First-principles data

With PBEsol, we obtain for Ag$_2$LaPd in R3m a density of states within about 0.2 eV of the Fermi energy of 0.531 states/eV per atom and an average electron speed at the Fermi level of 4.885 10⁵ m/s.
Calculations on GaNi$_2$Y$_2$ in Immm with r2SCAN yield a density of states within about 0.2 eV of the Fermi energy of 0.627 states/eV per atom.
Calculations on Sc$_3$Sn in P6$_3$/mmc with r2SCAN yield a density of states within about 0.2 eV of the Fermi energy of 1.650 states/eV per atom.
With HSE06, we obtain for AgGaSc in P$\bar{6}$m2 a density of states within about 0.2 eV of the Fermi energy of 0.469 states/eV per atom, an average electron speed at the Fermi level of 5.734 10⁵ m/s, a Hill-averaged shear modulus G$_H$ of 52.45 GPa, a modulus of elasticity (Hill average) of 131.6 GPa, a c$_{11}$ of 190.5 GPa and a c$_{12}$ of 68.42 GPa.
Calculations on WHfS4 in P-6m2 with MS-B86bl yield a density of states within about 0.2 eV of the Fermi energy of 0.205 states/eV per atom.
Calculations on F$_6$PdPt in R$\bar{3}$ with PBEsol yield a density of states within about 0.2 eV of the Fermi energy of 1.167 states/eV per atom.
Calculations on W2CoNi in Pmm2 with r2SCAN yield a density of states within about 0.2 eV of the Fermi energy of 0.650 states/eV per atom and an average electron speed at the Fermi level of 4.086 10⁵ m/s.
With vdW-DF3-opt1, we obtain for NaPd2 in Fd-3m a density of states within about 0.2 eV of the Fermi energy of 0.502 states/eV per atom.
Calculations on Hf2SSe2Te in P3m1 with rev-vdW-DF2 yield a density of states within about 0.2 eV of the Fermi energy of 0.215 states/eV per atom.
Calculations on CdNi in R$\bar{3}$m with PBEsol+SOC yield a density of states within about 0.2 eV of the Fermi energy of 0.896 states/eV per atom.
Calculations on α-molybdenum monoboride (+1.6% biaxial strain in the (100) plane) with HSE06 yield a density of states within about 0.2 eV of the Fermi energy of 0.265 states/eV per atom, an E$_{strain}$ of 10.99 meV per atom and a mean in-plane stress σ$_∥$ (positive = tensile) of 10.62 GPa.
Calculations on C$_3$Mo$_4$TaV in P3m1 with HSE06 yield a density of states within about 0.2 eV of the Fermi energy of 0.296 states/eV per atom.
Calculations on Ag$_3$Ni$_2$ in R$\bar{3}$m (on the lattice of Pt2Ag3) with r2SCAN+rVV10 yield a density of states within about 0.2 eV of the Fermi energy of 0.758 states/eV per atom, a spin polarization P close to the Fermi level of -63.40 % and a highest spin magnetic moment among all atomic sites of 0.916 μ_B.
Calculations on nickel mononitride in F$\bar{4}$3m (on the lattice of MnN) with LDA yield a density of states within about 0.2 eV of the Fermi energy of 0.819 states/eV per atom, an average electron speed at the Fermi level of 5.204 10⁵ m/s and a highest spin magnetic moment among all atomic sites of 0.000 μ_B.
With LAK, we obtain for Mo2N in P-31m a density of states within about 0.2 eV of the Fermi energy of 0.609 states/eV per atom.
With LDA, we obtain for dimanganese arsenide in P4/nmm a density of states within about 0.2 eV of the Fermi energy of 1.074 states/eV per atom, a spin polarization P close to the Fermi level of -29.42 % and a highest spin magnetic moment among all atomic sites of 3.385 μ_B. Experimentally, Mn2As (P4/nmm) has an ordered moment of 3.7 μB (tetragonal, powder, for Mn, Mn(I) site, neutron diffraction).